Calculated properties

According to DFT-r2SCAN, KHgSbTe3 [Pmn21] has a modulus of rigidity of 5 GPa and a Young's modulus E of 14 GPa.

At the DFT-r2SCAN level, K5Fe8Te10 [I4/m] shows a modulus of rigidity of 15 GPa and a Young's modulus E of 37 GPa.

According to r²SCAN+rVV10, AuSnTe [P213] has a modulus of rigidity of 26 GPa and a Young's modulus E of 70 GPa.

At the DFT-r2SCAN level, PaUTi [C2/m] shows a modulus of rigidity of 94 GPa and a Young's modulus E of 214 GPa.

At the DFT-r2SCAN level, LaBi2Al5S12 [I41/acd] shows a modulus of rigidity of 35 GPa and a Young's modulus E of 91 GPa.

According to DFT-r2SCAN, Ac4AsS3 [Cmmm] has a modulus of rigidity of 39 GPa and a Young's modulus E of 100 GPa.

According to DFT-r2SCAN, TiMo2C3 [R-3m] has a modulus of rigidity of 203 GPa and a Young's modulus E of 505 GPa.

At the r²SCAN+rVV10 level, CsAu3SnSi2Te6 [P3] shows a modulus of rigidity of 6 GPa and a Young's modulus E of 16 GPa.